Simulation summary

At the r2SCAN level, a neutral Cs vacancy in CsCl2 (P-1) (30-atom cell) shows a net spin moment of the cell of 1 μB and a largest spin moment on one atom of 0.296 μB.

According to r2SCAN, the point defect Cl$_\text{S}$ (site 2 of 5) in a sheet of S$_{10}$Sn$_4$Zr (substitution level 1/20) (remark: doubtful) has a net spin moment of the cell of 0.333 μB and a largest spin moment on one atom of 0.038 μB.

At the PBEsol level, the neutral point defect V$_\text{Br}$ (next to 1 Br) in AuBr$_7$Cs$_2$ (I4/mmm) (30 atoms per supercell) shows a net spin moment of the cell of 1 μB and a largest spin moment on one atom of 0.239 μB.

At the r2SCAN level, the point defect Fe$_\text{Cu}$ in CuAu-ordered CuInS$_2$ (substitution level 1/8) shows a net spin moment of the cell of 3.074 μB and a largest spin moment on one atom of 2.804 μB.

At the r2SCAN level, La substituting for Ba in BaEu2NiO5 (Immm) (1 in 4) (remark: doubtful) shows a net spin moment of the cell of 57 μB.

At the mBEEF level, the point defect Mo$_\text{Cr}$ (6-fold site) in AgCr$_3$O$_8$ (P$\bar{1}$) (substitution level 1/9) shows a net spin moment of the cell of 9 μB and a largest spin moment on one atom of 2.829 μB.

According to r2SCAN, the neutral point defect V$_\text{Ni}$ in Co$_2$NiPd (P$\bar{6}$m2) (36 atoms per supercell) (remark: doubtful) has a net spin moment of the cell of 43.98 μB.

According to r2SCAN+D3(BJ), the neutral point defect Vac$_\text{O}$ (site 2 of 3) in O$_7$V$_3$ (Pmmn) (40 atoms per supercell) (remark: doubtful) has a net spin moment of the cell of 5.998 μB and a largest spin moment on one atom of 1.215 μB.

According to HSE06, the point defect Cl$_\text{O}$ in O$_2$Pu (Fm$\bar{3}$m) (substitution level 1/16) has a net spin moment of the cell of 33 μB and a largest spin moment on one atom of 3.803 μB.

According to r2SCAN, the neutral point defect V$_\text{Mg}$ in BaMg$_2$MnSe$_4$ (Cmcm) (32 atoms per supercell) (remark: doubtful: the moment doesn't fit the electron count, so bands are partly filled on this k-mesh) has a net spin moment of the cell of 0.728 μB and a largest spin moment on one atom of 4.193 μB.

According to r2SCAN, Zr substituting for Cd in zinc-blende CdSe (F-43m) (1 in 16) (remark: doubtful: the moment doesn't fit the electron count, so bands are partly filled on this k-mesh) has a net spin moment of the cell of 1.878 μB and a largest spin moment on one atom of 0.972 μB.

At the r2SCAN level, the point defect Ag$_\text{Ta}$ in trirutile-type NiO$_6$Ta$_2$ (doped with 25% silver) shows a net spin moment of the cell of 2 μB and a largest spin moment on one atom of 0.958 μB.